Calculated properties

VMn3Te8, sheet; GAM; E$_{vac}$ − E$_{F}$: 4.73 eV
Mo$_{4}$SSe$_{4}$Te$_{3}$ [No. 8], neutral $\mathrm{S_{Mo}}$ center (next to 2 Se and 4 Te), relative to the pure elements, supercell of 24 atoms; r²SCAN+rVV10; energy of formation: 3.77 eV
GaAlS3, neutral S vacancy (next to 2 Al and 1 Ga) in a sheet, 20-atom cell; mTASK (remark: doubtful); ionization energy: 6.27 eV
HfSn3S6Se2 [P3m1], neutral S vacancy (site 2 of 6), 36-atom cell; r²SCAN+D3(BJ); average outward displacement of the defect's nearest neighbors: 0.068 Å; max. displacement of host atoms: 0.619 Å
MnVCo4Sn6 [Immm]; SevenNet-0 (machine-learned potential); arithmetic mean of the Voigt and Reuss shear moduli: 35.97 GPa; Young's modulus E in the Hill approximation: 98.75 GPa; highest Γ-point phonon frequency of the simulation cell: 247.5 cm^-1; E$_{mix}$ (ref. MnCo$_{2}$Sn$_{3}$ and VCo$_{2}$Sn$_{3}$, both Cmmm): -2.200 meV atom⁻¹; ν$_{H}$: 0.373; longitudinal sound velocity v$_{l}$ (polycrystalline): 4.690 km/s
La2Pd6Al [R-3m], (0001) surface, 11.6 Å film; DFT (PBEsol); E$_{vac}$ − E$_{F}$: 4.35 eV
Ni$_{5}$Cu [No. 123], (101) face, film 9.6 angstroms in thickness; DFT (PBEsol); E$_{vac}$ − E$_{F}$: 4.72 eV
SrCa3Au4 [P4/mmm], neutral Ca-on-Au antisite, 32-atom cell; DFT (r2SCAN); average outward displacement of the defect's nearest neighbors: -0.013 Å; max. displacement of host atoms: 0.321 Å